Simulation summary

compound; symmetry; functional; result
LiGdNiPb; F-43m, #216; DFT (r2SCAN); volume 18 Å³ per atom
GdTbO2S; P3m1, #156; DFT (r2SCAN); mean electron mass 0.89 electron masses